Calculated properties

| formula | space group | case | method | result |
|---|---|---|---|---|
| BiSbAs2 | Pmc21 | - | r2SCAN+rVV10 | mass per unit volume 7.17 g/cm^3; energy relative to competing phases 28 meV atom⁻¹; crystal binding energy relative to isolated atoms 2.87 eV per atom |
| Zr5Zn4 | I4/mmm | (100) surface | DFT-r2SCAN | work function 3.8 eV |
| CaMgN | R-3m, #166 | - | DFT-r2SCAN | atomic volume 17 Å³/atom |
| Mg7Si2Bi2 | R-3m, #166 | - | DFT-r2SCAN | mass per unit volume 4.02 g/cm^3; energy relative to competing phases 9 meV atom⁻¹; crystal binding energy relative to isolated atoms 2.60 eV per atom |
| Cs2PbGe | P-42c, #112 | - | DFT-HSE06 | calculated band gap 1.3 eV |
| Ru3V2O10 | P42/mnm, #136 | - | DFT-r2SCAN | E_form -1.8 eV per atom |
| RhSiTe | P21/c | - | HSEsol | net spin moment 0.0 Bohr magnetons per atom |
| Hf2Zr2CuAu(110) slab | Cmmm, #65 | - | DFT-r2SCAN | surface energy σ 1.9 J/m² |